Simulation summary

Q: What does r²SCAN give for an As self-interstitial in NaCl-type InAs?
A: The volume that one added As atom takes up is 38.6 Å³ and the change of the cell's net moment with one As atom added is 0.00 μB.

Task: estimate the r²SCAN result for CuBC4N4 in P-43m (remark: without LO-TO splitting).
Answer: highest zone-center phonon 2315 cm⁻¹

Task: estimate the G0W0@r2SCAN (with r2SCAN's spin-orbit coupling added) result for K₂SnO₂ in P-1.
Answer: calculated least direct gap by G0W0 with spin-orbit coupling 3.21 eV and calculated excess of the least direct gap over the band gap by G0W0 with spin-orbit coupling 0.00 eV

Q: What does r2SCANh give for CaTi₄N₆ in Cmcm?
A: The formation energy is -1.7 eV per atom.

Task: estimate the r²SCAN result for Ga₂Ti₇O₆ in C2/m.
Answer: formation energy -2.4 eV per atom

Task: estimate the r²SCAN result for Ca₇MgPt₂₄O₄₈ in Cmmm.
Answer: static dielectric constant 15

Q: What does GGA-PBEsol give for the (012) surface of Ti4Nb3Mo2 in P-1?
A: The work function is 4.3 eV.

Task: estimate the HSE result for Ag₂CdSiTe₂S₂ in C2.
Answer: calculated least direct gap 1.67 eV

Task: estimate the RPBE result for Ca2Ni12Si7 in P-6.
Answer: adsorption energy of H by RPBE -0.38 eV, adsorption energy of CH3 by RPBE 0.28 eV and adsorption energy of H less that of CH3 by RPBE -0.66 eV

Q: What does r²SCAN give for Ti₂PbC MAX phase?
A: The shear modulus is 81 GPa and the Young's modulus is 200 GPa.

Q: What does r2SCAN+rVV10 give for AgCu3In4Se8 in P1?
A: The shear modulus is 20 GPa and the Young's modulus is 54 GPa.

Task: estimate the r²SCAN result for ThIr2Si2 in I4/mmm.
Answer: shear modulus 123 GPa and Young's modulus 306 GPa

Q: What does HSE06 (on a learned potential's structures, which DFT didn't relax again where its forces were small, with any size correction from that potential's own relaxations, and in HSE06's lattice) give for MgZn₃O₄ in Cm?
A: The migration barrier for interstitial Cu along the easiest path, by HSE06 is 0.458 eV.

Task: estimate the HSE result for Rb2Sr(SeO3)2 in R-3m.
Answer: calculated least direct gap 5.31 eV and calculated band gap with spin-orbit coupling 5.14 eV

Q: What does r2SCAN+rVV10 give for TiP in P6₃/mmc?
A: The calculated band gap is 0.0 eV.

Q: What does r²SCAN give for KTa₂Nb₂O₆ in P4/mmm?
A: The formation energy is -2.5 eV per atom.